Calculated properties

atomic oxygen occupying a subsurface interstice of aluminum/ruthenium-terminated RuAl(110), the most weakly bound atom of an adsorbed layer of 5.3 O atoms/nm² (4 per cell), with the others left on the surface, most stable site up to 2.15 Å deep by rev-vdW-DF2 (remark: this method missed its lab check on pure metals) => ΔE vs. O(ads) 1.49 eV
subsurface interstitial O under the Si/Ti-terminated C54-TiSi2(131) surface, axes a < b < c, the most weakly bound atom of an adsorbed layer of 5.4 O atoms/nm² (4 per cell), with the others left on the surface, most stable site up to 2.15 Å deep by r2SCAN+rVV10 on rescaled rev-vdW-DF2 geometries (remark: the same calculation in rev-vdW-DF2 missed its lab check on pure metals; metastable, as a structure with another adatom moved lies lower) => ΔE vs. O(ads) 1.87 eV